Q: What does PET-OMAD-S (machine-learned potential) give for Au5W in P-62m ((0001) plane strained biaxially by -1.2%)?
A: The elastic strain energy is 4.566 meV atom⁻¹ and the mean biaxial stress (tension positive) is -3.899 GPa.

Q: What does TM give for HfVW2O10 in Cm (remark: doubtful: it includes the strain energy of another functional's geometry)?
A: The formation energy per atom is -2.38 eV/atom.

Q: What does PET-OMat-S (machine-learned potential) give for InGa3P2Sb2 in Cmm2 (P1 order)?
A: The mean atomic volume is 26.7 Å³ per atom.

Q: What does DFT-r2SCAN give for Cu2GaPtSc4 in R-3m?
A: The mean atomic volume is 17.6 Å³ per atom.